Computed values

We ran BEEF-vdW on rev-vdW-DF2 geometries on an ordered monolayer of the thiol C11H24S (R-SH → RS* + H*, R = undecyl, H* on a surface anion) on clean AlN(101̄0) surface (remark: not checked against measurements; a small difference, which magnifies errors) and found that its reaction energy ΔEr per molecule inserted into the monolayer (from 2.59 to 3.24 molecules/nm², negative if downhill) is -4.3 eV and its reaction energy ΔEr per molecule inserted into the monolayer (from 3.24 to 4.32 molecules/nm², negative if downhill) is -2.7 eV.